Simulation summary

## Rb$_{2}$RhF$_{6}$ (P$\bar{3}$m1)
r2SCAN+D3(BJ) results
remark: doubtful: it includes the strain energy of another functional's geometry
formation energy: -2.48 eV per atom